Q: What does DFT-PBEsol give for the (110) surface of InGaN2 in I-42d (6.8 Å film) (remark: doubtful: it includes the strain energy of another functional's geometry)?
A: The surface energy σ is 1.6 J m⁻².